1. Sc5CN4 (I4/m): optB88-vdW calculated band gap 0.00 eV
2. BaAg2GaGe (P4/nmm), (100) surface, 9.1 Å film: HSE06 calculated band gap 0.00 eV
3. VMo4GeSi2(101) surface (No. 140), 10.8 Å film: HSE06 calculated band gap 0.00 eV
4. calcium ruthenium copper silicide CaRuCuSi2 (No. 119), (100) face, 8.0 Å film: N12 calculated band gap 0.00 eV